Simulation summary

| Crystal | Symmetry | Case | Theory | Remark | Result | lab value |
|---|---|---|---|---|---|---|
| wurtzite cadmium sulfide | - | - | GGA-PBEsol | doubtful | static permittivity 9.6 | static permittivity = 8.9 (hexagonal, single crystal) |
| HgZnSSe | R3m, no. 160 | - | DFT-LDA | without LO-TO splitting | top optical phonon 314 cm⁻¹ | - |
| CdZnO2 | R3m | (11-20) surface, 6.9 Å film | GGA-PBE | - | surface energy 0.61 J/m² | - |
| Ge3Sn3Si2 | Cm | - | PET-MAD-S 1.6 (machine-learned potential) | - | energy of formation 0.19 eV per atom | - |
| Si2CGe | R3m | P substituting for C, 1 in 7 | GGA-PBE | - | lattice constant a 3.558 Å; lattice constant c 17.75 Å; mean distance from the doped site to its 4 nearest neighbours 2.402 Å; change in volume per atom 5.205 % | - |
| Pt4SSe6Te | P3m1, no. 156 | Bi on the Se site (site 3 of 6), 1 in every 24 substituted | PBE+D3(BJ) | - | substitution energy 0.35 eV | - |
| WAl5 | P6_322, no. 182 | - | GGA-PBE | - | energy of formation -0.16 eV per atom | - |
| MgZnSe2 | R3m, no. 160 | - | PET-OMAD-S+D3(BJ) (machine-learned potential) | without LO-TO splitting | top optical phonon 306 cm⁻¹ | - |